First-principles data

Li4CrSbO6 (space group No. 5) | r2SCAN+U | Debye mean of the sound speeds 4.32 km/s | highest sound speed in any direction 7.84 km/s | lowest sound speed in any direction 2.93 km/s | acoustic impedance of a polycrystal 30.4 MRayl | least lattice thermal conductivity at 300 K by Cahill's model 1.47 W/(m K)
Ca2LaRh (space group Pnma) | r2SCAN | density 4.27 g/cm³ | energy above competing phases 7 meV/atom | cohesive energy 3.79 eV/atom | states at Fermi level 0.54 per eV per atom
monoclinic europium(II) orthosilicate | HSE06, on the structure from r2SCAN | electronic permittivity 3.55
Ca2OSe (space group No. 59) | HSE06 | volume 20.5 Å³ per atom
GdFeO3-type monostrontium ruthenate (120) surface | r2SCAN | work function 4.24 eV; vs experiment: SrRuO3 (perovskite, Pnma): work function = 5.2 eV
germanous oxide (GeO) (space group No. 19) | G0W0@r2SCAN, with spin-orbit coupling where it matters, averaged at 300 K, over all directions | mean electron mass by G0W0 0.611 mₑ
Ti3O3N2 (space group Cmcm) | r2SCAN | magnetic moment 0.00 μB per atom
ScPaS4 (space group R-3m) | r2SCANh | volume 21.4 Å³ per atom
ordered MgSe0.5S0.5 (space group No. 166), temperature: 600, bands: hse06, carriers: electrons, doping: 19 | AMSET without the carriers' screening of phonons (r2SCAN's bands fitted to HSE06's, with spin-orbit coupling) | mobility of electrons at 600 K by AMSET 25 cm²/(V s) | mobility of electrons at 600 K by AMSET along the second-best axis 25 cm²/(V s) | share of polar phonons in the pure crystal's scattering of electrons at 600 K 99 % | rate at which polar phonons scatter electrons in the pure crystal at 600 K 213.5 per ps | mobility with 10¹⁹ electrons per cm³ at 600 K by AMSET 23 cm²/(V s) | conductivity with 10¹⁹ electrons per cm³ at 600 K by AMSET 36 S/cm
P2-sodium cobalt oxide | r2SCANh | computed least direct gap 3.34 eV | density 5.12 g/cm³ | energy above competing phases 13 meV/atom
As3Se2 (space group R-3m) | vdW-DF-cx | volume 20.8 Å³ per atom
gallium monosulfide (GaS) (space group No. 166) | r2SCAN, of the electrons alone, at long wavelengths | birefringence 0.302 | refractive index 2.412; vs experiment: GaS (P63/mmc): refractive index = 2.715 (at 633 nm)